DFT results

| Crystal | Space group | Case | Theory | Remark | Result |
|---|---|---|---|---|---|
| Nb2Pd3Ag | P4mm | - | r2SCAN | doubtful: the cell is unstable against strain in DFT | c11 195.9 GPa; c12 230.6 GPa; c13 144.8 GPa; c33 304.4 GPa; c44 73.86 GPa |
| Cu4N | Pm-3m, cubic | with the lattice vectors of Co4N | PBEsol | doubtful: two programs disagree under PBEsol | c11 478.3 GPa |
| AuTa | P4/mmm, tetragonal | - | SevenNet-l3i5 (machine-learned potential) | - | c11 178.9 GPa; c12 193.6 GPa; c13 193.3 GPa; c33 253.9 GPa; c44 71.02 GPa |
| AuAgNi6In4 | P3m1 | - | MACE-MPA-0 (machine-learned potential) | - | c11 163.0 GPa; c12 134.3 GPa; c13 71.81 GPa; c33 148.4 GPa; c44 -17.18 GPa |
| PbCoNb | P-62m, hexagonal | - | SevenNet-0 (machine-learned potential) | - | c11 126.2 GPa; c12 169.1 GPa; c13 123.8 GPa; c33 161.5 GPa; c44 53.68 GPa |
| WAl8 | I4/mmm | - | PBEsol | doubtful: the cell is unstable against strain in DFT | c11 94.98 GPa; c12 139.1 GPa; c13 78.80 GPa; c33 164.5 GPa; c44 18.44 GPa |
| KIF | I4/mmm | - | r2SCAN | - | c11 40.14 GPa; c12 4.53 GPa; c13 12.78 GPa; c33 72.20 GPa; c44 -1.94 GPa |
| NiZnN | P4/mmm, tetragonal | - | MACE-MPA-0 (machine-learned potential) | - | c11 185.6 GPa; c12 92.91 GPa; c13 69.80 GPa; c33 523.5 GPa; c44 10.49 GPa |
| Cu3LaAs2 | P-3m1, trigonal | - | PET-OMat-S (machine-learned potential) | - | c11 165.1 GPa; c12 69.85 GPa; c13 58.03 GPa; c33 140.5 GPa; c44 -1.01 GPa |
| Pd3PtFe2Re4 | P4mm, tetragonal | - | PET-OMat-S (machine-learned potential) | - | c11 181.5 GPa; c12 326.2 GPa; c13 199.8 GPa; c33 337.3 GPa; c44 136.7 GPa |
| ZnSnSe | P3m1 | - | PET-MAD-S 1.6 (machine-learned potential) | - | c11 88.13 GPa; c12 33.52 GPa; c13 37.54 GPa; c33 71.16 GPa; c44 4.97 GPa |
| InCu2U2 | P4/mbm, tetragonal | - | MACE-MPA-0 (machine-learned potential) | not the ground state | c11 56.67 GPa; c12 133.2 GPa; c13 58.01 GPa; c33 150.0 GPa; c44 47.24 GPa |
| HfAuZn4 | F-43m | - | PET-MAD-S 1.6 (machine-learned potential) | - | c11 104.8 GPa; c12 117.3 GPa; c44 24.67 GPa |
| Ni3PdSi2 | P-6m2, hexagonal | - | PET-OMat-S (machine-learned potential) | - | c11 223.5 GPa; c12 288.5 GPa; c13 115.3 GPa; c33 262.3 GPa; c44 34.47 GPa |
| Y3LuSc2O9 | P3m1 | - | MACE-MPA-0 (machine-learned potential) | - | c11 243.1 GPa; c12 150.0 GPa; c13 107.2 GPa; c33 197.5 GPa; c44 81.04 GPa |
| Pb2RaP2 | P-3m1, trigonal | - | PET-MAD-S 1.6 (machine-learned potential) | - | c11 47.77 GPa; c12 50.46 GPa; c13 20.12 GPa; c33 42.82 GPa; c44 20.91 GPa |
| TaAuCl6 | R-3, rhombohedral | - | SevenNet-0 (machine-learned potential) | - | c11 -4.07 GPa; c12 29.14 GPa; c13 9.41 GPa; c33 24.89 GPa; c44 -39.83 GPa |
| AgTi | Pm-3m, cubic | - | EAM (force field) | - | c11 121.7 GPa; c12 125.7 GPa; c44 70.57 GPa |
| Zn2GaFe3 | P4/mmm, tetragonal | - | r2SCAN | doubtful: the cell is unstable against strain in DFT | c11 129.2 GPa; c12 159.9 GPa; c13 79.64 GPa; c33 240.9 GPa; c44 27.42 GPa |
| GaSc3N3As | P3m1 | on the lattice of GaIn3N3As | PBEsol | - | c11 125.4 GPa; c12 62.18 GPa; c13 62.63 GPa; c33 143.2 GPa; c44 -6.10 GPa |
| GaRuH6 | R-3, rhombohedral | - | PBEsol | doubtful: the cell is unstable against strain in DFT | c11 16.64 GPa; c12 67.10 GPa; c13 40.10 GPa; c33 113.6 GPa; c44 -9.11 GPa |
| CsTl2NbSe4 | I-42m | - | PET-OMAD-S (machine-learned potential) | - | c11 50.61 GPa; c12 8.62 GPa; c13 5.79 GPa; c33 30.20 GPa; c44 2.22 GPa |
| Hg3PbTe4 | I-42m, tetragonal | - | PBEsol | - | c11 42.56 GPa; c12 35.31 GPa; c13 33.70 GPa; c33 44.13 GPa; c44 -1.80 GPa |
| Pd3LaB | Pm-3m, cubic | - | PBEsol | doubtful: the cell is unstable against strain in DFT | c11 200.9 GPa; c12 117.2 GPa; c44 -33.45 GPa |